With LAK, we obtain for ThNi2Ge2 in I4/mmm a density of states N(E) averaged over approximately EF ± 0.2 eV of 0.532 states/eV per atom.
With DFT (PBEsol), we obtain for a sheet of LuNbSe4 (+1.5% uniaxial strain in its plane, at right angles to a shortest lattice vector) a density of states N(E) averaged over approximately EF ± 0.2 eV of 0.151 states/eV per atom, a total energy per atom referenced to zero strain of 1.686 meV atom⁻¹ and a uniaxial membrane stress (negative in compression) of 0.848 N/m.
Calculations on RuPt in P6̄m2, #187 ((112̄0) in-plane biaxial strain of -1.5%) with WC yield a density of states N(E) averaged over approximately EF ± 0.2 eV of 1.332 states/eV per atom and an average vF of 3.635 10⁵ m/s.
Calculations on VSnS2Se2 in P3m1 (-1% biaxial strain in the (0001) plane) with DFT-LDA yield a density of states N(E) averaged over approximately EF ± 0.2 eV of 0.353 states/eV per atom, a spin polarization near EF of 70.80 % and a highest spin magnetic moment among all atomic sites of 1.358 Bohr magnetons.
With r2SCAN meta-GGA, we obtain for Sc₂B₂SbP₃ in Fmm2, #42 a density of states N(E) averaged over approximately EF ± 0.2 eV of 0.542 states/eV per atom.
With WC+SOC, we obtain for TaWMo in P3m1 a density of states N(E) averaged over approximately EF ± 0.2 eV of 0.470 states/eV per atom and an average vF of 6.998 10⁵ m/s.
With DFT-LDA, we obtain for ZrTaSiN in R3m, #160 a density of states N(E) averaged over approximately EF ± 0.2 eV of 0.408 states/eV per atom and an average vF of 4.255 10⁵ m/s.
With DFT (PBEsol), we obtain for RhAg₂Cu₂Al₅ in Cm, #8 ([001]–[010] shear strain: +3%) a density of states N(E) averaged over approximately EF ± 0.2 eV of 0.258 states/eV per atom.
With revTPSS, we obtain for Heusler Ni2MnSn in Fm-3m a density of states N(E) averaged over approximately EF ± 0.2 eV of 0.596 states/eV per atom, an average vF of 4.839 10⁵ m/s, a spin polarization near EF of -25.82 % and a highest spin magnetic moment among all atomic sites of 3.537 Bohr magnetons.
Calculations on ZrPtGe₂ in Pmn2₁, #31 with PBEsol+SOC yield a density of states N(E) averaged over approximately EF ± 0.2 eV of 0.415 states/eV per atom.
Calculations on GeHg₂SnO₅ in P3m1, #156 (under 4.5 GPa) with r2SCAN+rVV10 yield a density of states N(E) averaged over approximately EF ± 0.2 eV of 0.157 states/eV per atom.
Calculations on ordered ZnS₀.₂₅Se₀.₇₅ in P4/mmm, #123 with DFT-LDA (remark: doubtful) yield a density of states N(E) averaged over approximately EF ± 0.2 eV of 0.273 states/eV per atom.
Calculations on ZrGe₂ in Cmcm, #63 (uniaxial [100] strain of +2.4%) with DFT (PBEsol) yield a density of states N(E) averaged over approximately EF ± 0.2 eV of 0.266 states/eV per atom, a total energy per atom referenced to zero strain of 4.842 meV atom⁻¹ and a uniaxial stress (+ tensile, − compressive) of 3.729 GPa.
With DFT (PBE), we obtain for MoRuSi in F-43m (remark: doubtful) a density of states N(E) averaged over approximately EF ± 0.2 eV of 0.128 states/eV per atom.
With DFT (PBE), we obtain for ZrSi in Fm3̄m, #225 a density of states N(E) averaged over approximately EF ± 0.2 eV of 0.250 states/eV per atom, an average vF of 4.397 10⁵ m/s, a Voigt–Reuss–Hill shear modulus of 46.13 GPa, a VRH-averaged elastic modulus E of 121.9 GPa, a c11 of 267.1 GPa and a c12 of 37.10 GPa.
With RPBE, we obtain for BiSn in Fm-3m (+1% uniaxial strain along [110]) (remark: doubtful: the k-mesh, or the interpolation on it, may be too coarse) a density of states N(E) averaged over approximately EF ± 0.2 eV of 0.644 states/eV per atom and an average vF of 12.29 10⁵ m/s.
Calculations on Cu₂NiIn in F4̄3m, #216 (under 10 GPa) with DFT (PBEsol) yield a density of states N(E) averaged over approximately EF ± 0.2 eV of 0.388 states/eV per atom and an average vF of 8.677 10⁵ m/s.
With DFT-LDA, we obtain for delta2-MoN (uniaxial [0001] strain of +0.75%) a density of states N(E) averaged over approximately EF ± 0.2 eV of 0.468 states/eV per atom, an average vF of 7.143 10⁵ m/s and a uniaxial stress (+ tensile, − compressive) of 5.379 GPa.
With DFT (PBE), we obtain for NiAl₂B₆ in R3̄m, #166 a density of states N(E) averaged over approximately EF ± 0.2 eV of 0.301 states/eV per atom.
With rev-vdW-DF2, we obtain for W₃Ag in P2/m, #10 (under 2.5 GPa) a density of states N(E) averaged over approximately EF ± 0.2 eV of 0.637 states/eV per atom.
With LAK, we obtain for PtSb in Fm3̄m, #225 a density of states N(E) averaged over approximately EF ± 0.2 eV of 0.460 states/eV per atom, an average vF of 12.00 10⁵ m/s and a relative energy E_rel (reference: P63/mmc structure) of 104.8 meV atom⁻¹.
With PBEsol+D3(BJ), we obtain for Ga₄N₃Sb in Amm2, #38 (remark: doubtful) a density of states N(E) averaged over approximately EF ± 0.2 eV of 0.158 states/eV per atom.
Calculations on Na₃ScAs₂ in Cmmm, #65 (under 8 GPa) with DFT (PBEsol) yield a density of states N(E) averaged over approximately EF ± 0.2 eV of 0.341 states/eV per atom.
Calculations on ordered Mg₀.₅Hg₀.₂₅Zn₀.₂₅S in P4mm, #99 with optB88-vdW yield a density of states N(E) averaged over approximately EF ± 0.2 eV of 0.083 states/eV per atom.